{"formula": "hafnium tungsten oxide HfWO4", "sg": "P-1", "xc": "r²SCAN+U", "modulus of rigidity [GPa]": 48, "modulus of elasticity in tension [GPa]": 126}